Calculated properties

BiO<sub>3</sub>Ru in R3c, no. 161; GGA-PBEsol; density of states within about 0.2 eV of the Fermi energy: 0.623 states/eV per atom